Calculated properties

## CaF2-type Ga2Pt, (110) biaxial strain, ε = -1%
LDA results
remark: doubtful
strain energy: 1.558 meV atom⁻¹

## AlB2-type TiB2 (P6/mmm), +2% biaxial strain in the (0001) plane
PBEsol results
strain energy: 13.92 meV atom⁻¹
mean in-plane stress (negative in compression): 12.90 GPa

## β1-Ni3Si, uniaxial strain ∥ [111]: -0.8%
PET-MAD-S 1.6 (machine-learned potential) results
strain energy: 0.741 meV atom⁻¹
σ_uniaxial (tensile > 0): -2.839 GPa

## GaAs, ε = +3% along [001], all other strain components zero
PBE results
strain energy: 6.215 meV atom⁻¹
σ_uniaxial (tensile > 0): 2.746 GPa

## rhombohedral ScLiS2 (R-3m, no. 166), uniaxial strain ∥ [1-100]: +2.25%
PET-MAD-S 1.6 (machine-learned potential) results
strain energy: 3.380 meV atom⁻¹
σ_uniaxial (tensile > 0): 2.663 GPa

## 2H-SiC, (0001) biaxial strain, ε = +0.8%
Tersoff (force field) results
strain energy: 2.412 meV atom⁻¹
mean in-plane stress (negative in compression): 4.597 GPa

## AlSb, (001) biaxial strain, ε = +0.5%
PBE+SOC results
strain energy: 0.360 meV atom⁻¹
mean in-plane stress (negative in compression): 0.387 GPa

## AlAs, uniaxial strain ∥ [001]: +4.5%
SevenNet-0 (machine-learned potential) results
strain energy: 9.637 meV atom⁻¹
σ_uniaxial (tensile > 0): 2.958 GPa